Relaxed structures from a DFT study of these cases:
- RuO4 adsorbed on a full inhibitor layer of hexafluoroacetylacetone (enol) (bound by Hhfac → C5HO2F6* + ½ H2; 2.8 per nm²) on bare TiN(100)
- the reaction [C5HF6O2]* + RuO4 → [C5HF6O2]O2RuO2* at a full inhibitor layer of hexafluoroacetylacetone (enol) (bound by Hhfac → C5HO2F6* + ½ H2; 2.8 per nm²) on bare TiN(100)
- RuO4 adsorbed on a full inhibitor layer of hexafluoroacetylacetone (enol) (bound by Hhfac → C5HO2F6* + ½ H2; 2.8 per nm²), less one molecule per cell, on bare TiN(100)

They can include metastable forms and reference structures, such as a clean host or a free molecule. Learned potentials proposed many of the starting structures, and made any amorphous part.

A slab (C25F30H5N80O14RuTi80, net moment 1.1 μB), relaxed in r2SCAN+rVV10 with the first 80 atoms held:
235
Lattice="13.3585 0 0 0 13.3585 0 0 0 27.5" pbc="T T F"
N 0 0 6
N 6.679 0 6
Ti 4.676 0.668 6
Ti 11.355 0.668 6
N 2.672 1.336 6
N 9.351 1.336 6
Ti 0.668 2.004 6
Ti 7.347 2.004 6
N 5.343 2.672 6
N 12.023 2.672 6
Ti 3.34 3.34 6
Ti 10.019 3.34 6
N 1.336 4.008 6
N 8.015 4.008 6
Ti 6.011 4.676 6
Ti 12.691 4.676 6
N 4.008 5.343 6
N 10.687 5.343 6
Ti 2.004 6.011 6
Ti 8.683 6.011 6
N 0 6.679 6
N 6.679 6.679 6
Ti 4.676 7.347 6
Ti 11.355 7.347 6
N 2.672 8.015 6
N 9.351 8.015 6
Ti 0.668 8.683 6
Ti 7.347 8.683 6
N 5.343 9.351 6
N 12.023 9.351 6
Ti 3.34 10.019 6
Ti 10.019 10.019 6
N 1.336 10.687 6
N 8.015 10.687 6
Ti 6.011 11.355 6
Ti 12.691 11.355 6
N 4.008 12.023 6
N 10.687 12.023 6
Ti 2.004 12.691 6
Ti 8.683 12.691 6
Ti 0 0 8.112
Ti 6.679 0 8.112
N 4.676 0.668 8.112
N 11.355 0.668 8.112
Ti 2.672 1.336 8.112
Ti 9.351 1.336 8.112
N 0.668 2.004 8.112
N 7.347 2.004 8.112
Ti 5.343 2.672 8.112
Ti 12.023 2.672 8.112
N 3.34 3.34 8.112
N 10.019 3.34 8.112
Ti 1.336 4.008 8.112
Ti 8.015 4.008 8.112
N 6.011 4.676 8.112
N 12.691 4.676 8.112
Ti 4.008 5.343 8.112
Ti 10.687 5.343 8.112
N 2.004 6.011 8.112
N 8.683 6.011 8.112
Ti 0 6.679 8.112
Ti 6.679 6.679 8.112
N 4.676 7.347 8.112
N 11.355 7.347 8.112
Ti 2.672 8.015 8.112
Ti 9.351 8.015 8.112
N 0.668 8.683 8.112
N 7.347 8.683 8.112
Ti 5.343 9.351 8.112
Ti 12.023 9.351 8.112
N 3.34 10.019 8.112
N 10.019 10.019 8.112
Ti 1.336 10.687 8.112
Ti 8.015 10.687 8.112
N 6.011 11.355 8.112
N 12.691 11.355 8.112
Ti 4.008 12.023 8.112
Ti 10.687 12.023 8.112
N 2.004 12.691 8.112
N 8.683 12.691 8.112
N 0.006 -0.001 10.242
Ti 4.651 0.676 10.248
Ti 11.337 0.684 10.2
N 9.342 1.33 10.238
Ti 0.697 1.996 10.212
Ti 7.339 2.015 10.205
N 12.018 2.674 10.235
Ti 3.348 3.316 10.228
Ti 9.983 3.344 10.227
N 1.336 4.013 10.245
Ti 6.025 4.639 10.247
Ti 12.676 4.678 10.236
N 4.017 5.342 10.249
N 10.685 5.345 10.25
Ti 2.009 6.02 10.219
Ti 8.7 6.022 10.236
N 13.354 6.687 10.249
Ti 4.661 7.381 10.216
Ti 11.33 7.365 10.23
Ti 0.701 8.692 10.224
Ti 7.378 8.693 10.227
N 12.03 9.353 10.24
Ti 3.329 10.033 10.238
Ti 9.999 9.997 10.212
Ti 5.984 11.331 10.224
Ti 12.712 11.344 10.222
N 10.69 12.015 10.234
Ti 2.038 12.686 10.242
Ti 8.671 12.67 10.21
N 6.665 13.352 10.248
N 2.672 1.333 10.275
N 5.341 2.665 10.265
N 8.014 4.014 10.265
N 6.677 6.675 10.256
N 2.674 8.019 10.265
N 9.351 8.011 10.277
N 5.344 9.347 10.256
N 1.341 10.697 10.27
N 8.007 10.687 10.257
N 4.009 12.026 10.285
Ti 13.355 0.006 12.23
Ti 12.01 2.672 12.224
Ti 1.304 4.01 12.242
Ti 4.008 5.343 12.237
Ti 0.006 6.666 12.239
Ti 6.693 6.666 12.243
Ti 10.688 12.044 12.212
Ti 6.68 13.351 12.23
N 4.665 0.657 12.341
N 11.359 0.662 12.285
Ti 9.324 1.309 12.332
N 0.637 2.011 12.301
N 7.337 1.978 12.27
N 10.045 3.327 12.311
N 3.341 3.372 12.309
Ti 10.682 5.356 12.281
N 1.999 5.997 12.338
N 8.68 6.022 12.34
N 4.686 7.314 12.295
N 11.363 7.353 12.32
N 0.654 8.679 12.298
N 7.365 8.651 12.296
Ti 12.04 9.363 12.256
N 3.341 10.028 12.274
N 10.046 10.031 12.282
N 6.016 11.361 12.295
N 12.674 11.377 12.335
N 1.987 12.721 12.341
N 8.677 12.685 12.278
Ti 2.67 1.364 12.444
Ti 5.351 2.664 12.431
Ti 8.008 3.969 12.39
N 6.009 4.694 12.375
N 12.685 4.678 12.381
Ti 2.668 8.015 12.445
Ti 5.334 9.344 12.4
Ti 8.006 10.678 12.438
Ti 1.351 10.703 12.457
Ti 9.375 8.042 12.59
Ti 4.016 12.032 12.558
O 9.316 1.088 14.303
O 2.563 8.11 14.328
O 5.307 9.317 14.268
O 8.134 10.696 14.318
O 2.577 1.782 14.373
O 5.478 2.589 14.412
O 8.29 3.634 14.356
O 9.508 8.259 14.437
O 1.37 10.678 14.357
F 12.148 9.398 14.546
O 4.123 11.928 14.482
F 10.419 5.527 14.657
F 12.3 1.2 14.881
F 0.486 3.449 15.014
F 11.112 12.759 15.045
F 12.004 7.305 15.105
C 10.028 1.501 15.255
C 9.135 3.731 15.28
C 2.647 2.581 15.36
F 5.635 7.015 15.376
F 8.44 5.955 15.52
C 11.616 8.507 15.5
C 5.154 9.322 15.528
C 8.545 10.803 15.516
F 7.137 12.655 15.523
C 11.249 0.644 15.553
C 5.082 2.861 15.578
C 9.471 5.152 15.638
F 1.04 6.142 15.581
C 2.188 8.154 15.554
C 10.074 8.704 15.589
C 1.335 10.45 15.611
H 10.642 10.788 15.561
C 4.255 11.605 15.723
F 0.616 12.684 15.75
C 9.933 2.74 15.853
F 3.174 6.023 15.902
C 1.311 2.95 15.993
C 3.772 3.065 15.997
C 9.828 10.187 15.983
C 2.095 6.777 16.169
C 5.699 8.08 16.209
C 1.682 9.251 16.228
C 4.686 10.397 16.261
C 7.946 11.935 16.322
C 0.658 11.536 16.439
F 2.93 0.075 16.458
F 0.703 1.9 16.538
F 7.125 2.084 16.479
F 6.997 8.242 16.509
F 5.064 0.279 16.622
F 6.723 4.216 16.635
F 12.217 8.769 16.642
C 6.16 2.987 16.661
H 10.596 3.003 16.665
O 9.671 7.909 16.675
F 12.734 11.226 16.728
C 4.05 12.75 16.711
F 11.572 0.558 16.829
F 10.069 5.3 16.805
F 8.891 12.781 16.792
F 1.406 3.886 16.937
H 3.629 3.533 16.959
F 5.05 7.77 17.335
H 1.483 9.149 17.287
H 4.681 10.303 17.337
O 9.937 10.312 17.392
F 7.233 11.533 17.383
F 1.892 6.776 17.482
F 1.265 11.738 17.613
F 5.661 2.818 17.889
F 4.004 12.334 17.98
Ru 9.627 8.734 18.396
O 8.084 8.753 19.069
O 10.983 8.299 19.293

A slab (C20F24H4N80O12RuTi80, net moment 0.8 μB), relaxed in r2SCAN+rVV10 with the first 80 atoms held:
221
Lattice="13.3585 0 0 0 13.3585 0 0 0 25" pbc="T T F"
N 0 0 6
N 6.679 0 6
Ti 4.676 0.668 6
Ti 11.355 0.668 6
N 2.672 1.336 6
N 9.351 1.336 6
Ti 0.668 2.004 6
Ti 7.347 2.004 6
N 5.343 2.672 6
N 12.023 2.672 6
Ti 3.34 3.34 6
Ti 10.019 3.34 6
N 1.336 4.008 6
N 8.015 4.008 6
Ti 6.011 4.676 6
Ti 12.691 4.676 6
N 4.008 5.343 6
N 10.687 5.343 6
Ti 2.004 6.011 6
Ti 8.683 6.011 6
N 0 6.679 6
N 6.679 6.679 6
Ti 4.676 7.347 6
Ti 11.355 7.347 6
N 2.672 8.015 6
N 9.351 8.015 6
Ti 0.668 8.683 6
Ti 7.347 8.683 6
N 5.343 9.351 6
N 12.023 9.351 6
Ti 3.34 10.019 6
Ti 10.019 10.019 6
N 1.336 10.687 6
N 8.015 10.687 6
Ti 6.011 11.355 6
Ti 12.691 11.355 6
N 4.008 12.023 6
N 10.687 12.023 6
Ti 2.004 12.691 6
Ti 8.683 12.691 6
Ti 0 0 8.112
Ti 6.679 0 8.112
N 4.676 0.668 8.112
N 11.355 0.668 8.112
Ti 2.672 1.336 8.112
Ti 9.351 1.336 8.112
N 0.668 2.004 8.112
N 7.347 2.004 8.112
Ti 5.343 2.672 8.112
Ti 12.023 2.672 8.112
N 3.34 3.34 8.112
N 10.019 3.34 8.112
Ti 1.336 4.008 8.112
Ti 8.015 4.008 8.112
N 6.011 4.676 8.112
N 12.691 4.676 8.112
Ti 4.008 5.343 8.112
Ti 10.687 5.343 8.112
N 2.004 6.011 8.112
N 8.683 6.011 8.112
Ti 0 6.679 8.112
Ti 6.679 6.679 8.112
N 4.676 7.347 8.112
N 11.355 7.347 8.112
Ti 2.672 8.015 8.112
Ti 9.351 8.015 8.112
N 0.668 8.683 8.112
N 7.347 8.683 8.112
Ti 5.343 9.351 8.112
Ti 12.023 9.351 8.112
N 3.34 10.019 8.112
N 10.019 10.019 8.112
Ti 1.336 10.687 8.112
Ti 8.015 10.687 8.112
N 6.011 11.355 8.112
N 12.691 11.355 8.112
Ti 4.008 12.023 8.112
Ti 10.687 12.023 8.112
N 2.004 12.691 8.112
N 8.683 12.691 8.112
N 0.003 0.004 10.245
Ti 4.648 0.696 10.227
Ti 11.335 0.692 10.209
N 2.673 1.334 10.228
Ti 0.715 2.023 10.212
Ti 7.346 2.038 10.231
N 5.344 2.667 10.228
N 12.026 2.672 10.247
Ti 9.995 3.33 10.224
N 1.336 4.008 10.232
Ti 5.977 4.645 10.223
Ti 12.71 4.663 10.227
N 4.01 5.345 10.229
N 10.693 5.339 10.25
Ti 2.029 5.975 10.231
Ti 8.685 6 10.237
Ti 4.644 7.351 10.234
Ti 11.338 7.362 10.222
Ti 0.709 8.68 10.232
Ti 7.362 8.703 10.22
N 12.028 9.35 10.242
Ti 3.337 10.031 10.237
Ti 9.988 10.007 10.215
Ti 5.993 11.332 10.226
Ti 12.71 11.339 10.221
N 10.691 12.021 10.238
Ti 2.041 12.689 10.222
Ti 8.684 12.691 10.219
N 6.671 0.002 10.252
N 9.34 1.338 10.259
Ti 3.339 3.338 10.277
N 8.009 4.018 10.265
N 0.004 6.68 10.261
N 6.674 6.677 10.255
N 2.671 8.012 10.275
N 9.348 8.008 10.257
N 5.341 9.341 10.26
N 1.34 10.693 10.26
N 8.008 10.694 10.254
N 4.016 12.026 10.277
Ti 10.677 5.356 12.24
Ti 6.701 6.68 12.234
Ti 12.03 9.356 12.224
Ti 10.681 12.033 12.219
Ti 13.343 13.346 12.222
Ti 6.699 13.353 12.231
N 4.693 0.646 12.289
N 11.366 0.655 12.316
N 0.637 1.979 12.286
N 7.339 1.98 12.309
Ti 12.013 2.658 12.267
N 3.337 3.346 12.291
N 10.029 3.364 12.309
N 6.025 4.693 12.275
N 12.678 4.677 12.347
N 1.986 6.024 12.286
N 8.684 6.017 12.343
Ti 13.353 6.674 12.275
N 4.687 7.331 12.326
N 11.372 7.344 12.342
N 0.638 8.689 12.316
N 7.353 8.67 12.285
N 3.344 10.021 12.282
N 10.042 10.031 12.302
N 6.021 11.367 12.298
N 12.666 11.364 12.341
N 1.992 12.7 12.301
N 8.687 12.697 12.324
Ti 9.351 1.335 12.408
Ti 8.012 4.008 12.441
Ti 2.647 8.033 12.443
Ti 9.348 8.017 12.434
Ti 5.344 9.344 12.404
Ti 1.352 10.707 12.408
Ti 8.007 10.681 12.413
Ti 4.046 12.016 12.499
Ti 2.645 1.281 12.637
Ti 5.381 2.638 12.644
Ti 1.272 4.008 12.638
Ti 4.035 5.404 12.64
O 9.426 1.576 14.319
Ru 3.348 3.22 14.285
O 5.319 9.321 14.303
O 8.083 10.687 14.338
O 1.354 10.829 14.335
O 2.664 1.355 14.393
O 5.262 2.651 14.389
O 1.437 3.86 14.364
O 7.834 3.969 14.408
O 3.973 5.152 14.352
O 2.345 8.142 14.384
O 9.35 8.103 14.357
O 4.188 11.957 14.441
F 12.106 2.565 14.595
F 0.231 6.361 14.713
C 9.906 2.198 15.327
F 11.64 0.602 15.424
C 1.563 8.15 15.388
C 1.005 10.523 15.511
C 11.355 1.885 15.585
C 8.061 3.727 15.624
F 6.636 7.511 15.582
C 9.511 8.428 15.576
C 5.285 9.436 15.56
C 8.437 10.645 15.554
F 10.97 6.573 15.668
C 4.428 11.74 15.674
F 7.298 12.718 15.724
C 1.031 6.79 15.791
F 0.546 12.818 15.768
F 1.963 5.89 15.992
F 4.777 0.675 16.114
C 9.228 3.106 16.105
C 1.046 9.251 16.061
F 12.275 11.417 16.085
F 6.09 4.943 16.159
C 9.113 9.607 16.192
C 5.71 8.174 16.303
C 4.879 10.56 16.261
C 0.255 11.616 16.258
C 8.183 11.927 16.346
C 10.157 7.337 16.421
F 4.663 7.356 16.477
F 9.331 12.632 16.467
C 6.988 4.103 16.649
C 4.222 12.934 16.615
F 11.828 2.308 16.741
F 0.221 6.812 16.845
F 2.918 13.167 16.821
F 9.228 6.52 16.947
H 0.545 9.088 17.004
F 6.355 2.991 17.06
H 9.575 3.331 17.105
H 9.336 9.725 17.244
H 4.979 10.542 17.335
F 10.878 7.834 17.436
F 6.234 8.433 17.508
F 0.483 11.609 17.573
F 7.736 11.685 17.584
F 7.544 4.658 17.745
F 4.776 12.714 17.823

A slab (C20F24H4N80O12RuTi80, net moment 0.3 μB), relaxed in r2SCAN+rVV10 with the first 80 atoms held:
221
Lattice="13.3585 0 0 0 13.3585 0 0 0 25" pbc="T T F"
N 0 0 6
N 6.679 0 6
Ti 4.676 0.668 6
Ti 11.355 0.668 6
N 2.672 1.336 6
N 9.351 1.336 6
Ti 0.668 2.004 6
Ti 7.347 2.004 6
N 5.343 2.672 6
N 12.023 2.672 6
Ti 3.34 3.34 6
Ti 10.019 3.34 6
N 1.336 4.008 6
N 8.015 4.008 6
Ti 6.011 4.676 6
Ti 12.691 4.676 6
N 4.008 5.343 6
N 10.687 5.343 6
Ti 2.004 6.011 6
Ti 8.683 6.011 6
N 0 6.679 6
N 6.679 6.679 6
Ti 4.676 7.347 6
Ti 11.355 7.347 6
N 2.672 8.015 6
N 9.351 8.015 6
Ti 0.668 8.683 6
Ti 7.347 8.683 6
N 5.343 9.351 6
N 12.023 9.351 6
Ti 3.34 10.019 6
Ti 10.019 10.019 6
N 1.336 10.687 6
N 8.015 10.687 6
Ti 6.011 11.355 6
Ti 12.691 11.355 6
N 4.008 12.023 6
N 10.687 12.023 6
Ti 2.004 12.691 6
Ti 8.683 12.691 6
Ti 0 0 8.112
Ti 6.679 0 8.112
N 4.676 0.668 8.112
N 11.355 0.668 8.112
Ti 2.672 1.336 8.112
Ti 9.351 1.336 8.112
N 0.668 2.004 8.112
N 7.347 2.004 8.112
Ti 5.343 2.672 8.112
Ti 12.023 2.672 8.112
N 3.34 3.34 8.112
N 10.019 3.34 8.112
Ti 1.336 4.008 8.112
Ti 8.015 4.008 8.112
N 6.011 4.676 8.112
N 12.691 4.676 8.112
Ti 4.008 5.343 8.112
Ti 10.687 5.343 8.112
N 2.004 6.011 8.112
N 8.683 6.011 8.112
Ti 0 6.679 8.112
Ti 6.679 6.679 8.112
N 4.676 7.347 8.112
N 11.355 7.347 8.112
Ti 2.672 8.015 8.112
Ti 9.351 8.015 8.112
N 0.668 8.683 8.112
N 7.347 8.683 8.112
Ti 5.343 9.351 8.112
Ti 12.023 9.351 8.112
N 3.34 10.019 8.112
N 10.019 10.019 8.112
Ti 1.336 10.687 8.112
Ti 8.015 10.687 8.112
N 6.011 11.355 8.112
N 12.691 11.355 8.112
Ti 4.008 12.023 8.112
Ti 10.687 12.023 8.112
N 2.004 12.691 8.112
N 8.683 12.691 8.112
N 0.003 0.003 10.247
Ti 4.647 0.697 10.231
Ti 11.338 0.693 10.209
N 2.674 1.334 10.229
Ti 0.719 2.025 10.215
Ti 7.347 2.037 10.229
N 5.344 2.667 10.23
N 12.028 2.67 10.247
Ti 9.996 3.326 10.223
N 1.337 4.009 10.233
Ti 5.979 4.642 10.221
Ti 12.71 4.652 10.222
N 4.011 5.344 10.228
N 10.693 5.339 10.246
Ti 2.033 5.974 10.224
Ti 8.683 6 10.234
Ti 4.641 7.35 10.232
Ti 11.332 7.372 10.209
Ti 0.71 8.69 10.227
Ti 7.36 8.706 10.214
N 12.027 9.35 10.247
Ti 3.333 10.027 10.239
Ti 9.992 10.005 10.218
Ti 5.987 11.333 10.224
Ti 12.704 11.332 10.225
N 10.69 12.02 10.239
Ti 2.039 12.685 10.229
Ti 8.682 12.685 10.223
N 6.671 0.002 10.254
N 9.34 1.335 10.258
Ti 3.339 3.34 10.283
N 8.011 4.017 10.264
N 0.003 6.679 10.251
N 6.673 6.677 10.253
N 2.67 8.011 10.276
N 9.345 8.01 10.261
N 5.338 9.34 10.256
N 1.339 10.695 10.262
N 8.007 10.694 10.261
N 4.013 12.026 10.279
Ti 10.679 5.353 12.23
Ti 6.703 6.681 12.235
Ti 13.351 6.679 12.226
Ti 10.679 12.028 12.219
Ti 13.344 13.345 12.224
Ti 6.698 13.352 12.233
N 4.694 0.648 12.295
N 11.367 0.654 12.309
N 0.641 1.985 12.293
N 7.344 1.98 12.312
Ti 12.02 2.658 12.269
N 3.333 3.343 12.296
N 10.036 3.36 12.305
N 6.033 4.692 12.275
N 1.979 6.026 12.292
N 8.686 6.024 12.347
N 4.685 7.328 12.315
N 11.364 7.336 12.309
N 0.648 8.675 12.306
N 7.349 8.665 12.284
Ti 12.037 9.348 12.262
N 3.335 10.019 12.279
N 10.036 10.039 12.297
N 6.017 11.363 12.292
N 12.667 11.366 12.342
N 1.99 12.707 12.317
N 8.687 12.693 12.324
Ti 9.352 1.332 12.4
Ti 8.019 4.009 12.442
N 12.679 4.685 12.359
Ti 9.341 8.013 12.44
Ti 5.32 9.338 12.395
Ti 1.343 10.699 12.417
Ti 7.987 10.674 12.449
Ti 2.637 8.022 12.484
Ti 4.036 12.018 12.51
Ti 5.391 2.643 12.649
Ti 4.044 5.401 12.63
Ti 2.643 1.286 12.65
Ti 1.272 4.03 12.658
O 9.441 1.554 14.317
Ru 3.391 3.29 14.292
O 9.424 8.255 14.337
O 5.285 9.344 14.283
O 1.367 10.726 14.323
O 2.693 1.416 14.394
O 5.293 2.692 14.395
O 1.477 3.934 14.381
O 7.949 4.022 14.396
O 4.034 5.201 14.355
O 2.45 8.066 14.427
O 8.014 10.75 14.357
O 4.184 11.969 14.445
F 12.172 2.469 14.595
F 12.298 8.791 14.661
F 11.656 0.483 15.338
C 9.967 2.147 15.314
C 10.035 8.854 15.301
F 11.423 6.943 15.436
F 6.715 7.559 15.367
C 5.403 9.497 15.53
C 8.659 10.882 15.462
C 11.405 1.766 15.558
C 8.279 3.873 15.607
C 2.032 8.206 15.623
C 11.377 8.262 15.608
C 1.298 10.546 15.574
F 7.483 12.926 15.636
F 0.763 6.265 15.697
C 4.503 11.779 15.669
F 0.722 12.831 15.722
C 9.668 10.042 15.917
F 4.927 0.705 16.068
C 9.372 3.133 16.073
F 6.281 4.99 16.195
C 6.034 8.309 16.249
C 1.627 9.382 16.249
C 5.034 10.627 16.24
F 12.57 11.376 16.256
C 0.546 11.647 16.311
C 8.299 12.097 16.303
C 1.747 6.903 16.377
F 2.782 6.085 16.474
C 7.487 4.675 16.638
F 9.403 12.797 16.647
C 4.336 12.991 16.594
F 11.894 2.122 16.729
F 5.103 7.535 16.825
F 11.881 8.563 16.793
H 10.221 10.348 16.795
F 3.045 13.281 16.8
F 8.148 5.819 16.94
H 9.763 3.353 17.058
F 6.887 8.698 17.209
H 1.399 9.338 17.303
H 5.232 10.639 17.301
F 7.692 11.76 17.454
F 1.285 7.124 17.619
F 0.871 11.741 17.601
F 7.359 3.989 17.785
F 4.887 12.774 17.803

A slab (C20F24H4N80O12RuTi80, net moment 1.3 μB), relaxed in r2SCAN+rVV10 with the first 80 atoms held:
221
Lattice="13.3585 0 0 0 13.3585 0 0 0 25" pbc="T T F"
N 0 0 6
N 6.679 0 6
Ti 4.676 0.668 6
Ti 11.355 0.668 6
N 2.672 1.336 6
N 9.351 1.336 6
Ti 0.668 2.004 6
Ti 7.347 2.004 6
N 5.343 2.672 6
N 12.023 2.672 6
Ti 3.34 3.34 6
Ti 10.019 3.34 6
N 1.336 4.008 6
N 8.015 4.008 6
Ti 6.011 4.676 6
Ti 12.691 4.676 6
N 4.008 5.343 6
N 10.687 5.343 6
Ti 2.004 6.011 6
Ti 8.683 6.011 6
N 0 6.679 6
N 6.679 6.679 6
Ti 4.676 7.347 6
Ti 11.355 7.347 6
N 2.672 8.015 6
N 9.351 8.015 6
Ti 0.668 8.683 6
Ti 7.347 8.683 6
N 5.343 9.351 6
N 12.023 9.351 6
Ti 3.34 10.019 6
Ti 10.019 10.019 6
N 1.336 10.687 6
N 8.015 10.687 6
Ti 6.011 11.355 6
Ti 12.691 11.355 6
N 4.008 12.023 6
N 10.687 12.023 6
Ti 2.004 12.691 6
Ti 8.683 12.691 6
Ti 0 0 8.112
Ti 6.679 0 8.112
N 4.676 0.668 8.112
N 11.355 0.668 8.112
Ti 2.672 1.336 8.112
Ti 9.351 1.336 8.112
N 0.668 2.004 8.112
N 7.347 2.004 8.112
Ti 5.343 2.672 8.112
Ti 12.023 2.672 8.112
N 3.34 3.34 8.112
N 10.019 3.34 8.112
Ti 1.336 4.008 8.112
Ti 8.015 4.008 8.112
N 6.011 4.676 8.112
N 12.691 4.676 8.112
Ti 4.008 5.343 8.112
Ti 10.687 5.343 8.112
N 2.004 6.011 8.112
N 8.683 6.011 8.112
Ti 0 6.679 8.112
Ti 6.679 6.679 8.112
N 4.676 7.347 8.112
N 11.355 7.347 8.112
Ti 2.672 8.015 8.112
Ti 9.351 8.015 8.112
N 0.668 8.683 8.112
N 7.347 8.683 8.112
Ti 5.343 9.351 8.112
Ti 12.023 9.351 8.112
N 3.34 10.019 8.112
N 10.019 10.019 8.112
Ti 1.336 10.687 8.112
Ti 8.015 10.687 8.112
N 6.011 11.355 8.112
N 12.691 11.355 8.112
Ti 4.008 12.023 8.112
Ti 10.687 12.023 8.112
N 2.004 12.691 8.112
N 8.683 12.691 8.112
N 0.003 0.003 10.247
Ti 4.647 0.698 10.231
Ti 11.338 0.692 10.208
N 2.674 1.334 10.229
Ti 0.72 2.025 10.216
Ti 7.346 2.038 10.228
N 5.344 2.667 10.23
N 12.028 2.669 10.248
Ti 9.995 3.327 10.224
N 1.337 4.009 10.233
Ti 5.98 4.642 10.221
Ti 12.71 4.653 10.223
N 4.011 5.344 10.228
N 10.693 5.339 10.247
Ti 2.032 5.974 10.225
Ti 8.683 6 10.234
Ti 4.641 7.348 10.233
Ti 11.332 7.371 10.211
Ti 0.709 8.689 10.228
Ti 7.36 8.706 10.214
N 12.027 9.35 10.248
Ti 3.333 10.028 10.237
Ti 9.992 10.005 10.219
Ti 5.987 11.335 10.222
Ti 12.704 11.331 10.225
N 10.69 12.019 10.239
Ti 2.039 12.685 10.227
Ti 8.683 12.685 10.223
N 6.671 0.003 10.254
N 9.34 1.335 10.256
Ti 3.342 3.342 10.284
N 8.011 4.017 10.266
N 0.003 6.679 10.252
N 6.672 6.677 10.254
N 2.67 8.01 10.275
N 9.345 8.01 10.26
N 5.338 9.34 10.254
N 1.339 10.694 10.262
N 8.007 10.694 10.26
N 4.013 12.027 10.278
Ti 10.679 5.353 12.231
Ti 6.7 6.681 12.236
Ti 13.351 6.678 12.23
Ti 10.68 12.027 12.22
Ti 13.343 13.343 12.222
Ti 6.697 13.353 12.232
N 4.695 0.65 12.294
N 11.367 0.653 12.306
N 0.642 1.984 12.293
N 7.346 1.982 12.312
Ti 12.02 2.656 12.267
N 3.33 3.341 12.298
N 10.037 3.358 12.308
N 6.035 4.692 12.278
N 1.981 6.025 12.293
N 8.685 6.024 12.344
N 4.686 7.329 12.315
N 11.362 7.336 12.311
N 0.646 8.675 12.308
N 7.347 8.666 12.283
Ti 12.036 9.346 12.262
N 3.334 10.02 12.275
N 10.035 10.039 12.298
N 6.017 11.365 12.288
N 12.667 11.365 12.343
N 1.99 12.707 12.316
N 8.686 12.693 12.323
Ti 9.35 1.329 12.395
N 12.679 4.683 12.363
Ti 9.337 8.014 12.438
Ti 5.321 9.341 12.389
Ti 1.345 10.699 12.416
Ti 7.987 10.676 12.446
Ti 8.021 4.009 12.451
Ti 2.639 8.021 12.476
Ti 4.037 12.019 12.507
Ti 2.644 1.282 12.647
Ti 4.045 5.396 12.637
Ti 5.391 2.646 12.65
Ti 1.273 4.031 12.658
O 9.432 1.543 14.316
Ru 3.426 3.31 14.294
O 9.399 8.259 14.336
O 5.267 9.371 14.272
O 1.371 10.73 14.323
O 2.713 1.432 14.384
O 5.317 2.696 14.402
O 1.501 3.936 14.376
O 7.983 4.042 14.408
O 4.06 5.219 14.367
O 2.447 8.077 14.419
O 8.001 10.755 14.356
O 4.178 11.978 14.443
F 12.195 2.409 14.604
F 12.263 8.766 14.683
F 11.625 0.418 15.297
C 9.981 2.122 15.307
F 6.602 7.525 15.333
C 9.999 8.847 15.312
C 11.408 1.702 15.547
F 11.37 6.928 15.464
C 5.35 9.494 15.525
C 8.624 10.874 15.472
C 8.357 3.911 15.61
F 0.688 6.28 15.552
C 1.988 8.195 15.601
C 11.336 8.249 15.627
C 1.277 10.539 15.571
F 7.445 12.917 15.643
C 4.473 11.78 15.672
F 0.694 12.822 15.723
C 9.623 10.028 15.937
F 4.903 0.703 16.084
C 9.426 3.134 16.064
C 5.939 8.277 16.228
C 1.581 9.364 16.239
C 4.978 10.617 16.245
F 12.538 11.359 16.225
F 6.394 5.022 16.312
C 1.647 6.879 16.304
C 0.512 11.634 16.302
C 8.256 12.087 16.314
F 2.661 6.039 16.431
C 7.659 4.798 16.637
C 4.302 12.989 16.599
F 11.903 2.015 16.728
F 8.3 5.989 16.721
F 9.357 12.787 16.667
F 4.984 7.519 16.784
F 11.836 8.553 16.814
H 10.164 10.325 16.826
F 3.011 13.284 16.794
H 9.842 3.349 17.039
F 6.798 8.623 17.199
H 1.321 9.304 17.285
H 5.151 10.613 17.31
F 1.123 7.072 17.525
F 7.64 11.746 17.459
F 0.818 11.722 17.597
F 4.841 12.764 17.812
F 7.695 4.251 17.862
